Formula; Symmetry; System; Functional; Remark; Substitutional energy [eV]
Y4Sb3Bi; Pm-3m; Te atom occupying a Bi lattice site, site fraction 1/4; DFT-HSE06; doubtful: it includes the strain energy of another functional's geometry; -1.28
Ti2WNi; Fm-3m; Hf atom occupying a Ti lattice site, site fraction 1/16; DFT-r2SCAN; -; 0.36
C15 TaV2; -; Cd atom occupying a vanadium lattice site, site fraction 1/16; DFT (LDA); doubtful: it includes the strain energy of another functional's geometry; 1.13
Cu2CdSiS4; Pmn21; W substituting for Cd, 1 in 4; DFT-HSE06; -; 4.20
ordered Mg0.5Cd0.25Zn0.25O; P3m1; N atom occupying an O lattice site (next to 1 Cd and 3 Zn), site fraction 1/16; r²SCAN+D3(BJ)-ATM; doubtful: it includes the strain energy of another functional's geometry; 4.64
YCuS2; P212121; Sb atom occupying a S lattice site (site 1 of 2), site fraction 1/16; vdW-DF-C09; doubtful: it includes the strain energy of another functional's geometry; 3.67
Zr3GeO8; I-42m; Pt atom occupying a Zr lattice site (4-fold site), site fraction 1/12; r²SCAN+D3(BJ)-ATM+SOC; doubtful: it includes the strain energy of another functional's geometry; 10.73
ordered In2S1.5Se1.5; C2; P atom occupying a Se lattice site (site 2 of 2), site fraction 1/9; DFT-r2SCAN; -; 2.13
Ta2NbMo2S10; P1; N atom occupying a S lattice site (site 5 of 10), site fraction 1/20; MACE-MPA-0 (machine-learned potential); doubtful: it includes the strain energy of another functional's geometry; 1.35
GaAl5P6; P31m; Si atom occupying a P lattice site (site 2 of 3), site fraction 1/18; DFT-HSE06; doubtful: it includes the strain energy of another functional's geometry; 3.23
CdSe; Fm-3m; Ni substituting for Cd, 1 in 16; DFT-r2SCAN; doubtful; 1.51
Ti5RhPd4; P4/mmm; W substituting for Ti (site 3 of 3), 1 in 20; DFT-r2SCAN; -; 1.51